MgZn2Sn3O6 [Fmm2] by r2SCAN -> mean electronic dielectric constant ε∞ 4.455, directionally averaged long-wavelength refractive index 2.111
Ba3SrTa2O9 [P-3m1, trigonal], (0001) in-plane biaxial strain of +2%, no out-of-plane cell relaxation by EV93 -> mean electronic dielectric constant ε∞ 4.179, directionally averaged long-wavelength refractive index 2.044, refractive index difference ne − no -0.079
ZnSe [P3m1] by r2SCAN+D3(BJ) -> mean electronic dielectric constant ε∞ 6.351, directionally averaged long-wavelength refractive index 2.520 [measured: ZnSe (F-43m): refractive index = 2.66 (wavelength given as 500-600 nm); ZnSe (phase not stated): electronic permittivity = 5.9 (optical dielectric constant)]
Ca2Cl3F [Pmn21, orthorhombic] by r2SCAN -> mean electronic dielectric constant ε∞ 2.910, directionally averaged long-wavelength refractive index 1.706
Ba2H2BrCl3 [Pm, monoclinic] by N12 -> mean electronic dielectric constant ε∞ 3.000, directionally averaged long-wavelength refractive index 1.732
KZrPO5 [C2/c, monoclinic] by r2SCAN+D3(BJ) -> mean electronic dielectric constant ε∞ 3.230, directionally averaged long-wavelength refractive index 1.797
Cs2RbTlPd2S4 [Cm, monoclinic], +1.12% shear deformation between [001] and [010] by PBEsol (remark: doubtful) -> mean electronic dielectric constant ε∞ 7.445, directionally averaged long-wavelength refractive index 2.728
pyroxene-type BiGaO3, (010) in-plane biaxial strain of +1.5%, no out-of-plane cell relaxation by r2SCAN -> mean electronic dielectric constant ε∞ 4.724, directionally averaged long-wavelength refractive index 2.173